Computed values

Task: estimate the DFT-r2SCAN result for Al_Mg-doped MgZnO2 (Pmc2_1, 3.12% of Mg sites, 6.6×10^20 cm^-3) (ordered alloy, periodic array of neutral dopants, at the undoped r2SCAN lattice, no spin-orbit coupling) (remark: the same calculation in HSE06 missed its lab check).
Answer: calculated change in the band gap on doping (between the host-like band edges) -0.044 eV

Task: estimate the TASK on r2SCAN geometries result for wurtzite CdS (P63mc) with Cl on 2.78% of the S sites (5.5×10²⁰ cm⁻³) (periodic array of neutral dopants, at the undoped r2SCAN+rVV10 lattice, no spin-orbit coupling) (remark: the same calculation in HSE06 missed its lab check).
Answer: calculated change in the band gap on doping (between the host-like band edges) -0.061 eV

Task: estimate the TASK on r2SCAN geometries result for Si3Ge (P-4m2) with a substitutional Sb concentration of 1.9×10²⁰/cm³ (0.521% of Si lattice sites) (ordered alloy, periodic array of neutral dopants, site beside 2 Si and 2 Ge, at the undoped r2SCAN lattice, site symmetry mm2, no spin-orbit coupling) (remark: the same calculation in HSE06 missed its lab check; another form is close in energy, and other methods may prefer it).
Answer: calculated change in the band gap on doping (between the host-like band edges) -0.022 eV

Q: What does DFT-r2SCAN give for 3C-SiC:V (F-43m, [V] = 3.0×10²¹ cm⁻³, 6.25% of Si sites) (periodic array of neutral dopants, at the undoped r2SCAN lattice, site symmetry -42m, no spin-orbit coupling) (remark: not checked against measurements; another form is close in energy, and other methods may prefer it; other states lie between the host-like edges)?
A: The calculated change in the band gap on doping (between the host-like band edges) is 0.238 eV.

Q: What does DFT-r2SCAN give for the F-43m InP host with gallium incorporated at 3.12% of the indium lattice positions (6.1×10²⁰ cm⁻³) (periodic array of neutral dopants, at the undoped r2SCAN+rVV10 lattice, no spin-orbit coupling) (remark: the same calculation in HSE06 missed its lab check)?
A: The calculated change in the band gap on doping (between the host-like band edges) is -0.025 eV.

Q: What does TASK on r2SCAN geometries give for P63mc GaN containing 1.2×10²¹ cm⁻³ of In_Ga substitutional defects (2.78% of Ga sites) (periodic array of neutral dopants, at the undoped r2SCAN lattice, no spin-orbit coupling) (remark: the same calculation in HSE06 missed its lab check)?
A: The calculated change in the band gap on doping (between the host-like band edges) is -0.061 eV.

Task: estimate the TASK on r2SCAN+rVV10 geometries result for 2H-MoS2:Br (P63/mmc, [Br] = 5.8×10²⁰ cm⁻³, 1.56% of S sites) (bulk layered crystal, periodic array of neutral dopants, at the undoped r2SCAN+rVV10 lattice, site symmetry m, no spin-orbit coupling) (remark: not checked against measurements; another form is close in energy, and other methods may prefer it; other states lie between the host-like edges; the band edge that is followed isn't the host's outermost in this method).
Answer: calculated change in the band gap on doping (between the host-like band edges) -0.010 eV

Q: What does HSE06 on r2SCAN geometries give for rutile GeO2 (P42/mnm) with W on 4.17% of the Ge sites (1.5×10²¹ cm⁻³) (periodic array of neutral dopants, at the undoped r2SCAN lattice, site symmetry mmm, no spin-orbit coupling) (remark: this method missed its lab check; another form is close in energy, and other methods may prefer it; other states lie between the host-like edges)?
A: The calculated change in the band gap on doping (between the host-like band edges) is 0.197 eV.

Q: What does DFT-r2SCAN give for Ia-3 In2O3 with 9.5×10²⁰ Ce atoms/cm³ occupying 3.12% of the In positions (periodic array of neutral dopants, site beside 6 O, at the undoped r2SCAN lattice, site symmetry 2, no spin-orbit coupling) (remark: the same calculation in HSE06 missed its lab check; another form is close in energy, and other methods may prefer it; dopant states pin the Fermi level, so the carrier count is an estimate)?
A: The calculated change in the band gap on doping (between the host-like band edges) is 0.140 eV.

Task: estimate the DFT-r2SCAN result for Si3Ge (P-4m2) with a substitutional Bi concentration of 1.9×10²⁰/cm³ (0.521% of Si lattice sites) (ordered alloy, periodic array of neutral dopants, site beside 2 Si and 2 Ge, at the undoped r2SCAN lattice, site symmetry mm2, no spin-orbit coupling) (remark: the same calculation in HSE06 missed its lab check; another form is close in energy, and other methods may prefer it).
Answer: calculated change in the band gap on doping (between the host-like band edges) -0.009 eV

Q: What does DFT-r2SCAN give for heavily sodium-doped ZnTe (F-43m, 1.1×10²¹ dopant atoms/cm³ on 6.25% of the zinc sites) (periodic array of neutral dopants, at the undoped r2SCAN+rVV10 lattice, no spin-orbit coupling) (remark: the same calculation in HSE06 missed its lab check)?
A: The calculated change in the band gap on doping (between the host-like band edges) is 0.044 eV.

Task: estimate the LAK on r2SCAN+rVV10 geometries result for γ-InSe (R3m) with Zn on 3.12% of the In sites (5.3×10²⁰ cm⁻³) (bulk layered crystal, periodic array of neutral dopants, site beside 3 Se and 1 In (in its layer's lower half, along z), at the undoped r2SCAN+rVV10 lattice, site symmetry 3m, no spin-orbit coupling) (remark: the same calculation in HSE06 missed its lab check; another form is close in energy, and other methods may prefer it).
Answer: calculated change in the band gap on doping (between the host-like band edges) -0.051 eV

Q: What does HSE06 on r2SCAN geometries give for Zn2SnO4 (P4122) with 6.25% of the Zn sites occupied by Si (1.5×10²¹ cm⁻³) (periodic array of neutral dopants, site beside 4 O, at the undoped r2SCAN lattice, site symmetry 2, no spin-orbit coupling) (remark: this method missed its lab check; another form is close in energy, and other methods may prefer it)?
A: The calculated change in the band gap on doping (between the host-like band edges) is -0.406 eV.

Task: estimate the LAK on r2SCAN geometries result for α-Ga2O3 (R-3c) with Sn on 6.25% of the Ga sites (2.6×10²¹ cm⁻³) (periodic array of neutral dopants, at the undoped r2SCAN lattice, no spin-orbit coupling) (remark: the same calculation in HSE06 missed its lab check).
Answer: calculated change in the band gap on doping (between the host-like band edges) -0.116 eV

Task: estimate the TASK on r2SCAN geometries result for Fd-3m diamond containing 5.5×10²¹ cm⁻³ of substitutional Al (3.12% of all C sites) (periodic array of neutral dopants, at the undoped r2SCAN lattice, no spin-orbit coupling) (remark: the same calculation in HSE06 missed its lab check).
Answer: calculated change in the band gap on doping (between the host-like band edges) -0.600 eV

Task: estimate the TASK on r2SCAN geometries result for heavily arsenic-doped ZnSe (F-43m, 1.4×10²¹ dopant atoms/cm³ on 6.25% of the selenium sites) (periodic array of neutral dopants, at the undoped r2SCAN lattice, no spin-orbit coupling) (remark: the same calculation in HSE06 missed its lab check).
Answer: calculated change in the band gap on doping (between the host-like band edges) -0.172 eV

Q: What does TASK on r2SCAN geometries give for fluorine-doped Ga2O3 in the α (R-3c) phase (F on 4.17% of O sites, 2.6×10²¹ F atoms per cm³) (periodic array of neutral dopants, at the undoped r2SCAN lattice, no spin-orbit coupling) (remark: the same calculation in HSE06 missed its lab check)?
A: The calculated change in the band gap on doping (between the host-like band edges) is -0.150 eV.

Task: estimate the DFT-r2SCAN result for La-substituted R3m InGaZnO4 (Zn-site fraction 6.25%, dopant density 7.7×10²⁰ cm⁻³) (crystal with Ga and Zn in separate layers, periodic array of neutral dopants, at the undoped r2SCAN lattice, no spin-orbit coupling) (remark: the same calculation in HSE06 missed its lab check).
Answer: calculated change in the band gap on doping (between the host-like band edges) 0.104 eV

Q: What does TASK on r2SCAN geometries give for heavily carbon-doped AlAs (F-43m, 1.4×10²¹ dopant atoms/cm³ on 6.25% of the aluminum sites) (periodic array of neutral dopants, at the undoped r2SCAN lattice, no spin-orbit coupling) (remark: not checked against measurements)?
A: The calculated change in the band gap on doping (between the host-like band edges) is -0.115 eV.

Task: estimate the DFT-r2SCAN result for GaAlAs2 (P-4m2) with a substitutional Se concentration of 3.4×10²⁰/cm³ (1.56% of As lattice sites) (ordered alloy, periodic array of neutral dopants, at the undoped r2SCAN lattice, no spin-orbit coupling) (remark: the same calculation in HSE06 missed its lab check).
Answer: calculated change in the band gap on doping (between the host-like band edges) -0.013 eV

Q: What does HSE06 on r2SCAN geometries give for Si (Fd-3m) doped with 0.781 at.% substitutional Be (3.9×10²⁰ cm⁻³) (periodic array of neutral dopants, at the undoped r2SCAN lattice, no spin-orbit coupling) (remark: this method missed its lab check)?
A: The calculated change in the band gap on doping (between the host-like band edges) is -0.131 eV.

Q: What does LAK on r2SCAN+rVV10 geometries give for 2H-WS2 (P63/mmc) with F on 2.08% of the S sites (7.7×10²⁰ cm⁻³) (bulk layered crystal, periodic array of neutral dopants, at the undoped r2SCAN+rVV10 lattice, site symmetry m, no spin-orbit coupling) (remark: not checked against measurements; another form is close in energy, and other methods may prefer it; other states lie between the host-like edges)?
A: The calculated change in the band gap on doping (between the host-like band edges) is 0.004 eV.

Task: estimate the DFT-r2SCAN result for BAs (F-43m) with Be on 3.12% of the B sites (1.1×10²¹ cm⁻³) (periodic array of neutral dopants, at the undoped r2SCAN lattice, no spin-orbit coupling) (remark: the same calculation in HSE06 missed its lab check).
Answer: calculated change in the band gap on doping (between the host-like band edges) -0.051 eV

Task: estimate the LAK on r2SCAN geometries result for Si3Ge (P-4m2) with a substitutional Be concentration of 7.5×10²⁰/cm³ (2.08% of Si lattice sites) (ordered alloy, periodic array of neutral dopants, site beside 2 Si and 2 Ge, at the undoped r2SCAN lattice, site symmetry mm2, no spin-orbit coupling) (remark: the same calculation in HSE06 missed its lab check; another form is close in energy, and other methods may prefer it).
Answer: calculated change in the band gap on doping (between the host-like band edges) -0.099 eV

Task: estimate the DFT-r2SCAN result for F_O-doped MgZnO2 (Pmc2_1, 1.56% of O sites, 6.6×10^20 cm^-3) (ordered alloy, periodic array of neutral dopants, site beside 2 Mg and 2 Zn, at the undoped r2SCAN lattice, site symmetry m, no spin-orbit coupling) (remark: the same calculation in HSE06 missed its lab check; another form is close in energy, and other methods may prefer it).
Answer: calculated change in the band gap on doping (between the host-like band edges) -0.059 eV

Q: What does HSE06 on r2SCAN geometries give for cubic SrTiO3 (Pm-3m) containing 1.0×10²¹ cm⁻³ substitutional Nb on Ti sites (6.25% site fraction) (periodic array of neutral dopants, at the undoped r2SCAN lattice, no spin-orbit coupling) (remark: this method missed its lab check; forms that distort the whole host were lower)?
A: The calculated change in the band gap on doping (between the host-like band edges) is 0.051 eV.